bond cleavage in isolated Si(CF3)2⁻ giving Si(CF3)⁻ + CF3 | ωB97M-V//ωB97X-D3(BJ) (remark: not checked against measurements) | 0 K dissociation energy: 3.60 eV
a-InGaZnO (In:Ga:Zn = 2:1:3), O atom (bonded to 3 In and 1 Zn; 3.33 Å from the defect) at an O vacancy (charge +2; the missing O was bonded to 2 In and 2 Zn; nearest metals Zn at 2.5 Å, Zn at 2.5 Å, In at 2.5 Å, In at 3.0 Å and Zn at 3.1 Å) | DFT-r2SCAN (remark: such values missed their lab check; a learned potential made the glass) | C_Q (e²qQ/h) of ¹⁷O: 2.76 MHz | η (EFG): 0.46
alpha-TeO2 (space group P4_12_12, No. 92), substitutional phosphorus impurity at the oxygen site, under the most favourable growth conditions for the dopant, Δμ_P = -4.32 eV and Δμ_O = -1.58 eV relative to the elemental phases | r2SCAN with HSE06 band edges (remark: not checked against measurements) | formation energy in the +4 charge state with the Fermi level at the valence band maximum: -2.96 eV | formation energy in the +3 charge state with the Fermi level at the valence band maximum: -0.74 eV | formation energy in the +2 charge state with the Fermi level at the valence band maximum: 1.43 eV | formation energy in the 0 charge state with the Fermi level at the valence band maximum: 7.41 eV | formation energy in the -1 charge state with the Fermi level at the valence band maximum: 9.46 eV
the reaction CH3CO* → CH3C* + O* on W(110) | optB88-vdW//rev-vdW-DF2 (remark: not checked against measurements) | reaction energy with each species adsorbed separately: -1.82 eV
P42/nmc-phase ZrO2 whose cation sites are 6.25% In and whose O sites are 1.56% vacant, the vacancies compensating the dopant, fully relaxed, single Zr30In2O63 SQS | DFT-r2SCAN (remark: the same calculation in r2SCAN+rVV10 missed its lab check) | total energy difference with respect to the polar Pca2_1 polymorph: 17.6 meV per formula unit
gaseous Ru(cod)(CO)3, name: tricarbonyl(1,5-cyclooctadiene)ruthenium | B2GP-PLYP-D3(BJ)//ωB97X-D3(BJ) (remark: not checked against measurements) | ionization energy without geometry relaxation: 7.85 eV | first adiabatic ionization energy: 7.01 eV | adiabatic electron affinity (rearranged anion): 0.50 eV | VDE of the rearranged anion: 1.74 eV
amorphous oxide of indium and zinc, metal atomic ratio 1:2 | DFT-r2SCAN (remark: a learned potential made the glass) | mean In–O bond length, d(In–O): 2.184 Å | mean Zn–O bond length, d(Zn–O): 2.006 Å | mean In coordination number: 5.49 | mean Zn coordination number: 4.14 | mean O coordination number: 3.94
amorphous In-Ga-Zn oxide (In:Ga:Zn = 1:1:2), O atom (bonded to 2 Ga and 1 Zn; 2.28 Å from the defect) at interstitial H (charge -1; as a hydroxyl; nearest metals Zn at 2.5 Å, In at 2.6 Å, Zn at 2.6 Å, Zn at 2.9 Å and Zn at 3.0 Å) | LAK on r2SCAN geometries (remark: such values missed their lab check; a learned potential made the glass; it may ionize in a larger cell; metals trap two of the electrons, and in HSE06 such forms are almost never as stable as charge +1; includes a lasting rearrangement of the glass) | C_Q (e²qQ/h) of ¹⁷O: 4.34 MHz
hydrolysis of the Si–O bond of Si(CH3)2(OH)-OSi(OH)3 (a low-k organosilicate cluster model) in aqueous solution, in neat water with 3 additional explicit waters, associative route | ωB97M-V/SMD//B3LYP-D4 (remark: this method missed its lab check; in ωB97M-V/SMD it lies below a neighboring minimum, so is no barrier from that side) | G_rel of the 1st TS (Si–O formation with 2-fold H transfer, 25 °C, separated reactants as reference): 117.5 kJ mol⁻¹ | TS2 free energy referenced to the free reactants (H-transfer step, T = 25 °C): 114.5 kJ mol⁻¹
the gas-phase dissociative ionization e⁻ + SiFClBrI → SiFClI + Br⁺ + 2 e⁻ | CCSD(T)//ωB97X-D3(BJ) (remark: not checked against measurements) | reaction threshold energy from thermochemistry at 0 K: 15.58 eV
a-HfO2 (6.7 OH/nm²), reaction [C5HF6O2]* + HfCp(NMe2)3 → NMe2* + [C5HF6O2]Hf(C5H5)(NMe2)2* (HfCp(NMe2)3 = (cyclopentadienyl)tris(dimethylamido)hafnium) at a full inhibitor layer of hexafluoroacetylacetone (enol) (bound by Hhfac + OH* → C5HO2F6* + H2O; 2.5 per nm²), less one molecule per cell,, supercell area of 1.19 nm² | r2SCAN+rVV10 (remark: not checked against measurements; one patch of a glass that a learned potential made; the reference layer relaxed to a lower form) | reaction energy from the separated reactants to the adsorbed products: -0.19 eV
otherwise chlorine-terminated Si(001)-2×1 surface, reaction Br* + H* → HBr(g) (recombinative desorption) at the two atoms of one dimer (Ge-Br and Ge-H), simulation cell of area 2.36 nm² | HSE06-D3(BJ)//r2SCAN+rVV10 (remark: its k-points omit Γ, so the gap may be too wide) | E_LUMO − E_vac of the slab after reaction, with any gaseous byproduct removed: -4.83 eV
one absorbed water molecule (undissociated or split into a hydroxyl pair) in an amorphous oxide with cation ratio In:Ga:Zn = 5:1:6, at a site beside a void where it rests at charge 0 as two hydroxyls, with O bonded to In at 2.16 Å, In at 2.23 Å, Zn at 2.42 Å, and O bonded to In at 2.17 Å, Zn at 2.19 Å, In at 2.25 Å, Fermi level at the conduction band minimum, against water vapour | HSE06 (relaxed in HSE06) (remark: a learned potential made the glass; not checked against measurements, and a related check on crystals missed; without dispersion; one site in one model) | formation energy in charge state 0: -0.74 eV
amorphous InGaZnO4, O atom (bonded to 1 In and 2 Ga; 2.31 Å from the defect) at an O vacancy (charge +2; the missing O was bonded to 1 In, 1 Ga and 1 Zn; nearest metals Zn at 2.0 Å, Ga at 2.3 Å, In at 2.5 Å, Ga at 3.1 Å and Ga at 3.3 Å) | DFT-r2SCAN (remark: not checked against measurements; a learned potential made the glass; without the cell's charged background, about 0.2 eV higher per unit of positive charge; with the core hole its sign may differ) | O 1s binding energy shift in the initial-state approximation, relative to the O mean in the pristine film: 0.56 eV | initial-state O 1s core-level binding energy shift relative to the same atom in the defect-free structure: 0.81 eV
reaction Pt(acac)* + H* → Pt* + Hacac* on Si-terminated PtSi(011) (axes b < a < c), Hacac: acetylacetone (enol), acac: acetylacetonate | r2SCAN+rVV10//rev-vdW-DF2 (remark: this method puts whole depositions too far uphill) | reaction energy with each species adsorbed separately: 1.20 eV
single gas-phase pair of neutral V and Co atoms, state: lowest found, energy reference: free atoms | scalar-relativistic Hartree-Fock (remark: not checked against measurements) | pair potential V(r) at r = 1.1 Å: 40.08 eV | pair potential V(r) at r = 1.2 Å: 26.07 eV | pair potential V(r) at r = 1.3 Å: 18.17 eV | pair potential V(r) at r = 1.4 Å: 13.58 eV | pair potential V(r) at r = 1.5 Å: 10.56 eV | pair potential V(r) at r = 1.6 Å: 8.113 eV
Si(100)-(2×1), with one H on each dimer atom, then modified (added HCl: 3.4 per nm²), recoil ejection of Cl from the surface, kick along the outward normal to the Cl atom, which has 1 Cl-Si bond to the surface and is outermost, 1.18 nm² cell at 0 K | r2SCAN+rVV10 on r2SCAN geometries (remark: the same calculation in r2SCAN missed its lab check on differences between elements' cohesive energies) | ΔE for removal of neutral Cl to infinity (all atoms frozen): 4.54 eV
Al-doped polar orthorhombic HfO2 (Pca2₁) with Al on 6.25% of cation sites and charge-compensating vacancies on 1.56% of O sites, biaxially strained (-3%) (001) film, single Hf30Al2O63 SQS, coherent polarization reversal by exchange of the polar and nonpolar spacer layers | r2SCAN+rVV10 (remark: not checked against measurements) | switching barrier Eb: 73.7 meV per formula unit | energy of the switched state referenced to the as-built state, dopants staying on the same sites: 35.8 meV per formula unit | Ps = ΔP/2 along the c axis: 54.1 μC/cm²
a-SiO2 (4.1 OH/nm²), (cyclopentadienyl)tris(dimethylamido)hafnium adsorbed on a full inhibitor layer of benzotriazole (bound by benzotriazole + OH* → C6H4N3* + H2O; 2.1 per nm²), less one molecule per cell,, A = 1.45 nm², P = 10 Pa | transition-state theory on HSE06-D3(BJ)//r2SCAN+rVV10 (remark: not checked against measurements; one patch of a glass that a learned potential made; the reference layer relaxed to a lower form; the slab has a lower form; with estimated vibrations) | log10 θeq of the intact molecule at 250 °C, neglecting reactions: -6.4
gaseous Li(OAc) | PBE0-D3(BJ) | Li-L bond length (L bound through O): 1.838 Å | intrinsic atomic orbital charge on the central Li: 0.88 e | Bader charge of the central Li atom: 0.92 e
solid Al(C4H11N)(Me)Cl2 (C4H11N has SMILES CC(C)(C)N), molecular crystal, P212121, Z = 4 (primitive cell) | rev-vdW-DF2 | shortest intermolecular Cl···Al distance: 4.00 Å
Co(OH)2(H2O)4⁺ (aq), octahedral, spin multiplicity 1 | ωB97M-V/SMD//B3LYP-D4 with 12 explicit outer waters | avg. total IAO charge on outer H₂O: 0.24 e
wurtzite GaN with Y on 50% of the cation sites, stress-free, one quasi-random Ga24Y24N48 cell, single domain | DFT-r2SCAN (remark: the same calculation in r2SCAN+rVV10 missed its lab check) | piezo coefficient d33: 40.9 pm/V | piezo coefficient d31: -18.4 pm/V | piezo coefficient d15: -1.9 pm/V | film piezoelectric modulus d33,f under substrate clamping, along c: 15.33 pm/V
6-atom Cu cluster on bare bixbyite In2O3(111), putative global minimum, unreacted with the surface | rev-vdW-DF2 (remark: the same calculation in r2SCAN+rVV10 missed its lab check) | cluster binding energy per atom vs. separated adatoms on the surface (positive = bound): 0.08 eV | energy to remove one atom from the cluster as an isolated adatom: 0.39 eV | formation energy per atom relative to the bulk metal: 0.83 eV | average energy per atom needed to remove all atoms of the cluster from the surface to vacuum as free atoms: 2.77 eV | ΔE of fission into supported clusters of size 3 and 3: 0.65 eV
wurtzite GaN (space group P63mc), Sb on Ga's site, charge +2, no free-carrier scattering, 1e20 defects/cm³ | HSE06 (partly with r2SCAN force constants) + T-matrix and Boltzmann transport (remark: the same calculation in r2SCAN missed its lab check on dopants that give free carriers) | mean phonon-defect scattering rate at 1 THz (mass perturbation only): 0.026 ns⁻¹ | mean phonon-defect scattering rate at 1.5 THz (mass perturbation only): 0.15 ns⁻¹ | mean phonon-defect scattering rate at 2 THz (mass perturbation only): 0.55 ns⁻¹ | mean phonon-defect scattering rate at 3 THz (mass perturbation only): 5.2 ns⁻¹ | mean phonon-defect scattering rate at 4 THz (mass perturbation only): 43 ns⁻¹ | mean phonon-defect scattering rate at 6 THz (mass perturbation only): 23 ns⁻¹
Co (space group P63/mmc), under a constant hydrostatic pressure of 4 GPa, in tension along [2-1-10], other stresses relaxed, stress and strain counted from the hydrostatic state | DFT-PBEsol | minimum phonon frequency over q-points commensurate with a small supercell at a tensile strain of 7.5% (excluding acoustic modes at Γ, imaginary given as negative): 3.36 THz
amorphous In-Ga-Zn oxide (In:Ga:Zn = 4:1:1), O atom (neighbours In at 2.06 Å (which has 4 O), Ga at 2.14 Å (5 O), In at 2.19 Å (5 O), Zn at 2.28 Å (5 O); 2.59 Å from the defect) at an O vacancy (charge +2; the missing O was bonded to 3 In and 1 Ga; nearest metals In at 2.2 Å, In at 2.4 Å, Ga at 2.6 Å, In at 2.8 Å and In at 3.8 Å), 1 eV broadening, energy scale calibrated to ZnO's measured peak | r2SCAN with a full core hole (remark: not checked against measurements; a learned potential made the glass) | oxygen K-edge photoabsorption cross section at peak 1 of 5: 0.44 Mb | O K-edge XAS intensity at the top of peak 2 of 5 (as a cross section): 0.72 Mb | O K-edge XANES peak cross-section (peak 3 of 5): 0.73 Mb | peak absorption cross section σ_peak at the oxygen K edge (4th peak out of 5): 0.68 Mb | peak absorption cross section σ_peak at the oxygen K edge (5th peak out of 5): 0.44 Mb
the reaction CHCHCCO* → CHCHC* + CO* on Ir(111) | rev-vdW-DF2 (remark: this method missed its lab check) | activation energy from the adsorbed reactant: 0.33 eV
an O vacancy near the interface of SiO2 on Si(111), 5.6 Å into the amorphous SiO2 from interface 2, at a site bonded to 2 Si | DFT-HSE06 (remark: one site in one model; one charge is only metastable; this method missed its lab check; includes rebonding) | configuration-coordinate difference ΔQ between the +2 and 0 charge states: 15.5 amu^½ Å
B2 RuAl (space group Pm-3m, No. 221), substitutional rhenium impurity at the aluminum site | DFT-r2SCAN (remark: not checked against measurements) | trace of the relaxation volume tensor: 2.4 Å³ | rate of change of formation energy with (001) in-plane biaxial tensile strain: -36 meV/% | strain derivative of the defect formation energy under uniaxial tension along [100]: -12 meV/%
AlSb, substitutional chlorine impurity at the antimony site, each chemical potential set to the energy per atom of the pure element | DFT-HSE06 (remark: not checked against measurements) | formation energy (EF = Eg/2): 1.06 eV | energetically most favorable charge state, Fermi level halfway between VBM and CBM: 0.00 e | formation energy in the +2 charge state with the Fermi level at the valence band maximum: -0.40 eV | formation energy in the 0 charge state with the Fermi level at the valence band maximum: 1.06 eV | formation energy in the -2 charge state with the Fermi level at the valence band maximum: 4.09 eV
HF adsorbed on hydroxylated α-Al2O3(0001), with 5.1 terminal OH and 5.1 bridging OH per nm², molecularly adsorbed at 0.73 per nm² | r2SCAN+rVV10 (remark: not checked against measurements; at best metastable, as a reacted form is lower in r2SCAN+rVV10) | adsorption energy (negative if bound): -0.92 eV